Simulation summary

crystal & symmetry & functional & remark & ΔH$_{mix}$ relative to Cs$_{2}$AgBiBr$_{6}$ (Fm$\bar{3}$m) and Cs$_{2}$AgBiI$_{6}$ (Fm$\bar{3}$m) [meV per atom] \\
\hline
Cs$_{2}$AgBiIBr$_{5}$ & I4mm & PBEsol & doubtful: the cell and its end members may not have kept one structure & 4.890 \\